Simulation summary

Q: What does r2SCAN give for Bi incorporated on the Sb sublattice (4-fold site) in tetragonal Y₂Ni₄GeSb₃ [P4̄m2] (on 1 of 12 sublattice sites)?
A: The density of states within about 0.4 eV of the Fermi energy is 0.466 states/eV per atom.

Q: What does r2SCAN give for substitutional Zn (site 1 of 2) in tetragonal germanium (Ge) [P4₃2₁2] (on 1 of 48 sublattice sites)?
A: The unit-cell edge length a is 5.962 angstrom, the c-axis lattice parameter is 7.092 angstrom, the average distance from the impurity site to the 4 nearest atoms is 2.499 angstrom and the change in cell volume per atom is 0.137 %.